RhCu7 (space group P-6m2, no. 187) | PET-OMat-S (machine-learned potential) | bulk modulus K 130 GPa
Ti5Pt (space group Cmmm), +3% uniaxial strain along [010] | r2SCAN | density of electronic states g(E) within roughly 0.2 eV on either side of the Fermi level 1.103 states/eV per atom | strain energy per atom 6.252 meV atom⁻¹ | uniaxial stress (+ tensile, − compressive) 4.820 GPa